First-principles data

DFT (PBE) run on 3R-CuAlO2, (0001) plane strained biaxially by +1.2% finished: theoretical band gap = 1.79 eV
DFT (PBE) run on TiIrO4 [I-4m2] finished: density of states within about 0.2 eV of the Fermi level = 0.600 states/eV per atom
r2SCAN+rVV10 run on AgSbTe2 [R-3m] finished: density of states within about 0.2 eV of the Fermi level = 0.198 states/eV per atom
DFT-LDA run on Ge2Y2Te5 [P-3m1], (0001) plane strained biaxially by +1.5% finished: theoretical smallest direct gap = 0.701 eV
PBE+U run on Na6Cr2O7 [Pc] finished: energy of formation = -1.92 eV per atom
DFT (PBEsol) run on CoNiAl2 [P4/mmm], +4.5% shear deformation between [100] and [001] finished: net moment = 0.12 μB per atom
DFT (PBEsol) run on La3InSi [Pm-3m] (remark: without LO-TO splitting) finished: top optical phonon = 293 cm⁻¹
DFT (PBEsol) run on monoclinic HfO2, at 6 GPa finished: static permittivity = 16.8 [expt.: HfO2 (monoclinic, P21/c) at ambient pressure: static permittivity 17]